Simulation summary

W2C(101)/Ba(110) interface | r²SCAN+rVV10 | separation work: 2.28 J/m2 | min(W_sep, 2γ_metal): 0.80 J/m2 | contact angle: 0 ° | metal–substrate distance: 2.28 angstrom
Ba0.5Ca0.5Zr0.75Hf0.25O3/KNbO3 heterojunction, pseudomorphic on KTaO3(001) | a dielectric-dependent hybrid + SOC (remark: this method failed a lab check: barrier for electrons) | barrier height for electrons going from the first layer to the second layer: -2.310 eV
orthorhombic Ni2Si(001)/tetragonal CuBSe2(110) interface | r²SCAN+rVV10 | shortest nearest-neighbour distance across the interface: 1.98 angstrom | interface dipole potential: 0.03 eV
cubic AlAs(110)/tetragonal AlInAs2(100) [zincblende (110)] interface, fit 2 | r²SCAN+rVV10 | ideal work of adhesion: 1.87 J/m2 | smallest atom-to-atom distance between the two slabs: 2.46 angstrom | interface dipole energy: -0.06 eV
tetragonal ThOS(001)/hexagonal CdS(10-10) | r²SCAN+rVV10 with HSE06 band edges | barrier height for holes going from the film to the substrate: -0.17 eV | barrier height for electrons going from the substrate to the film: -0.51 eV
MoSe2/GeH bilayer | r²SCAN+rVV10 with HSE06 band edges | barrier height for electrons going from the bottom layer to the top layer: -0.659 eV
YSn3/3C-SiC(001) interface | r²SCAN with HSE06 band edges (remark: this method failed its lab check) | n-SBH: 0.45 eV | p-SBH: 1.77 eV
Fm-3m La(111) on C2/m Sc2Si2O7(110) | r²SCAN+rVV10 with HSE06 band edges (remark: this method failed a lab check: a barrier's change between two metals on one substrate) | n-SBH: 1.05 eV | p-SBH: 5.33 eV